Calculated properties

Calculations on BeS [P4_2/mnm, no. 136] (uniaxially strained by -0.5% along [001]) with r²SCAN yield a mean transverse normal strain of 0.129 %.
With rev-vdW-DF2, we obtain for Al2MgTe4 [R-3m, no. 166] an E_form of -0.5 eV/atom.
Calculations on ScZnPO [P4/nmm] (on the lattice of YZnPO) with r²SCAN0 yield a theoretical smallest valence-to-conduction band gap at the same k-point of 2.646 eV.
Calculations on Al2Ni [Fm-3m, no. 225] with r²SCAN yield a density of 4.175 g/cm^3, an average nearest-neighbor distance of 2.441 Å, a unit-cell edge length a of 5.638 Å and a mean bond length between the Ni site and its 8 nearest neighbours of 2.441 Å.
With HSE, we obtain for zeta′-SnAu5 (at 20 GPa) a density of states within about 0.2 eV of the Fermi energy of 0.188 states/eV per atom.
Calculations on MoZrSe2Te2 [P2/m, no. 10] with rVV10 yield an E_form of -0.6 eV/atom.
Calculations on CuZnCa4O6 [C2/m, no. 12] with r²SCAN (remark: doubtful) yield a conduction-band effective mass of 2.18 m_0.
With DSH, we obtain for GeBi2Se4 [R-3m, no. 166] (at 1.5 GPa) a theoretical smallest valence-to-conduction band gap at the same k-point of 0.649 eV.
With PET-OMat-S (machine-learned potential), we obtain for AgNi5 [Cmmm, no. 65] an incompressibility of 175 GPa.
With r²SCAN, we obtain for Cu4BaAs2 [Cmmm, no. 65] (remark: without LO-TO splitting) a highest-frequency Γ mode without LO–TO splitting of 248 1/cm.
Calculations on Ag4InBi3Sb4 [Pm] with PET-OMat-S (machine-learned potential) (remark: without LO-TO splitting) yield a highest-frequency Γ mode without LO–TO splitting of 132 1/cm.
Calculations on Zn4Cd2SeS5 [P1, no. 1] (uniaxially strained by +1% along [001]) with DD-RSH-CAM yield a theoretical smallest valence-to-conduction band gap at the same k-point of 3.212 eV.